Computed values

MnO$_8$SbSn$_2$ (No. 65), neutral V$_{\mathrm{O}}$ (next to 1 Mn, 1 Sb and 1 Sn), 24-atom simulation cell, with respect to the elemental phases
functional: PBEsol
formation enthalpy: 2.9 eV

PbSSnTe (No. 1)
functional: AM05
theoretical largest energy gap near the Fermi level: 0.235 eV
theoretical highest occupied to lowest unoccupied eigenvalue gap: 0.235 eV